Calculated properties

Zn₃CdS₂Se₂ (Pm) by GGA-PBEsol (remark: doubtful: it includes the strain energy of another functional's geometry) => Zn₂SSe–Cd₂SSe mixing energy (R3m endmembers as reference) 30.68 meV atom⁻¹